Computed values

## BaSrRu2O6 (Fm-3m)
DFT-PBEsol results
average volume per atom: 12.3 Å³/atom

## alpha-quartz silicon dioxide (#154), +3% uniaxial strain along [1-100]
Tersoff (force field) results
strain energy: 3.109 meV atom⁻¹
uniaxial stress (tension positive): 2.503 GPa

## ordered Ga$_{0.6}$Al$_{0.4}$Sb (#160), +3% biaxial strain in the (0001) plane
PET-MAD-S 1.6 (machine-learned potential) results
strain energy: 16.93 meV atom⁻¹
average in-plane stress (tensile positive): 3.037 GPa

## CNNi$_{8}$ (#123), no spin
DFT-PBE results
lattice parameter along the a axis: 3.734 Å
unit-cell edge length c: 7.450 Å
crystallographic density D$_{x}$: 7.923 g cm⁻³
average distance from each atom to its closest neighbor: 2.010 Å

## HfTiI8 (P2), +0.5% uniaxial strain along [010]
PET-OMat-S+D3(BJ) (machine-learned potential) results
average volume per atom: 38.4 Å³/atom

## AlGa$_{2}$InSb$_{4}$ (#160), -1% uniaxial strain along [11-20]
MACE-MPA-0 (machine-learned potential) results
strain energy: 0.614 meV atom⁻¹
uniaxial stress (tension positive): -0.629 GPa

## AlB2-type vanadium diboride (#191), -1.6% uniaxial strain along [1-100]
PET-OMat-S (machine-learned potential) results
softest optical mode frequency at q = 0 (negative if unstable): 451.1 cm^-1

## As$_{2}$In$_{3}$P (#25), -2% biaxial strain in the (001) plane
MACE-MPA-0 (machine-learned potential) results
strain energy: 4.624 meV atom⁻¹
average in-plane stress (tensile positive): -1.310 GPa